Calculated properties

Heusler Ni2MgIn (space group Fm-3m, cubic) by MACE-MPA-0 (machine-learned potential) -> ΔHf -0.20 eV atom⁻¹
NbW2MoS8 (space group P3m1) by DFT (LDA) (remark: doubtful: it includes the strain energy of another functional's geometry) -> ΔHf -1.07 eV atom⁻¹
rhombohedral Ga2CO (space group R3m, rhombohedral) by SevenNet-l3i5 (machine-learned potential) -> ΔHf -0.50 eV atom⁻¹
trigonal Tb-Gd-Ni compound Tb2Gd2Ni3 (space group P-3, trigonal) by PBE+U -> ΔHf -0.29 eV atom⁻¹
SnCSi6 (space group P-42m) by DFT-r2SCAN -> ΔHf 0.31 eV atom⁻¹
hexagonal La-Ni-Au compound LaNi4Au (space group P-6m2, hexagonal) by DFT-PBEsol -> ΔHf -0.28 eV atom⁻¹
monoclinic InGaPAs (space group Cm, monoclinic) by revPBE+D3(BJ) -> ΔHf -0.19 eV atom⁻¹
tetragonal ordered Hf0.5Zr0.5O2 (space group P-4m2, tetragonal) by DFT-PBEsol -> ΔHf -3.54 eV atom⁻¹
rhombohedral strontium titanium oxide SrTi3O6 (space group R32, rhombohedral) by DFT-PBEsol -> ΔHf -2.95 eV atom⁻¹
orthorhombic lanthanum titanium aluminum oxide La2TiAl3O9 (space group Cmmm, orthorhombic) by AM05 (remark: doubtful: it includes the strain energy of another functional's geometry) -> ΔHf -3.09 eV atom⁻¹
L21 TiRu2Al by DFT-PBE -> ΔHf -0.74 eV atom⁻¹
tetragonal ordered Ta0.75Nb0.25Al (space group I4/mmm, tetragonal) by DFT-PBEsol -> ΔHf -0.23 eV atom⁻¹
orthorhombic ordered Sn0.5Ge0.5S2 (space group Cmmm, orthorhombic) by DFT-PBE -> ΔHf -0.09 eV atom⁻¹
tetragonal calcium iron niobium oxide Ca2FeNbO6 (space group P4/mmm, tetragonal) by DFT (LDA) -> ΔHf -2.95 eV atom⁻¹
trigonal MgGe2HfO5 (space group P3m1, trigonal) by DFT (LDA) (remark: doubtful: it includes the strain energy of another functional's geometry) -> ΔHf -2.29 eV atom⁻¹
rhombohedral ordered Cd0.5Zn0.5Te (space group R3m, rhombohedral) by PW91 -> ΔHf -0.38 eV atom⁻¹